{"compound": "orthorhombic HfGe₂Te₅", "space_group": "Cmcm", "method": "r2SCAN+rVV10", "mh* (lightest in-plane direction) [m0]": 0.11, "maximum-to-minimum intralayer mh* ratio": 3.0}